DFT results

r2SCAN run on Ti5Si3 in P63/mcm, dissolved Li, rich limits set by the pure elements or spontaneous vacancies, ignoring other compounds (remark: this method missed its lab check) finished: Q (V_Ti mechanism, equilibrium, Ti-rich, from the most stable site) = 5.45 eV, equilibrium activation energy for diffusion by the Ti vacancy mechanism, relative to its most stable site (Si-rich limit) = 4.04 eV